crystal, symmetry, case, functional, remark, result
NbC, Fm3̄m, K_Nb, r2SCAN, -, Bader charge of K 0.57 e; magnetic moment of K 0 μB; relaxation volume 7.8 Å³; shortest K-C distance 2.40 Å
NiSi, Pnma, K on Ni's site, r2SCAN, -, Bader charge of K 0.55 e; magnetic moment of K 0 μB; relaxation volume 22.4 Å³; shortest K-Ni distance 2.57 Å; shortest K-Si distance 2.63 Å
B₂Ti, No. 191, substitutional K impurity at the Ti site, r2SCAN, -, Bader charge of K 0.46 e; magnetic moment of K 0 μB; relaxation volume 11.2 Å³; shortest K-B distance 2.46 Å; shortest K-Ti distance 3.03 Å
K on Ru's site in amorphous Ru72B28, -, mean over sites, r2SCAN, a learned potential made the glass, Bader charge of K 0.55 e; Bader volume of K 12.5 Å³; magnetic moment of K 0 μB; distance from K to its nearest atom 2.63 Å
RhAl, Pm3̄m, "vacancy-mediated migration of K, on Rh's site, paired with a vacancy of Rh", r2SCAN, -, Bader charge of K (in the lowest state) 0.42 e; magnetic moment of K (in the lowest state) 0 μB; relaxation volume (in the lowest state) 10.2 Å³; shortest K-Al distance (in the lowest state) 2.70 Å; shortest K-Rh distance (in the lowest state) 2.95 Å
IrSi, Pnma, "vacancy-mediated migration of K, on Si's site, paired with a vacancy of Si, axes b < a < c", r2SCAN, in the lowest pair an atom of Ir has filled the Si vacancy and left its own site empty, Bader charge of K (in the lowest state) 0.66 e; magnetic moment of K (in the lowest state) 0 μB; relaxation volume (in the lowest state) 5.7 Å³; shortest K-Ir distance (in the lowest state) 2.73 Å; shortest K-Si distance (in the lowest state) 3.08 Å
NbN, P6̄m2, K_Nb, r2SCAN, a structure wasn't relaxed in its final electronic state, Bader charge of K 0.57 e; magnetic moment of K 0.04 μB; relaxation volume 6.1 Å³; shortest K-N distance 2.40 Å; shortest K-Nb distance 2.86 Å
TiC, Fm3̄m, "vacancy-mediated migration of K, on Ti's site, paired with a vacancy of Ti", r2SCAN, -, Bader charge of K (at the transition state) 0.60 e; magnetic moment of K (at the transition state) 0 μB; relaxation volume (at the transition state) 17.5 Å³; shortest K-C distance (at the transition state) 2.46 Å; shortest K-Ti distance (at the transition state) 2.72 Å
NiAl, Pm3̄m, K_Ni, r2SCAN, -, Bader charge of K 0.36 e; magnetic moment of K 0 μB; relaxation volume 19.2 Å³; shortest K-Al distance 2.69 Å; shortest K-Ni distance 2.92 Å
NiSi₂, Fm3̄m, "vacancy-mediated migration of K, on Si's site, paired with a vacancy of Si", r2SCAN, -, Bader charge of K (in the lowest state) 0.62 e; magnetic moment of K (in the lowest state) 0 μB; relaxation volume (in the lowest state) 3.7 Å³; shortest K-Ni distance (in the lowest state) 2.41 Å; shortest K-Si distance (in the lowest state) 3.04 Å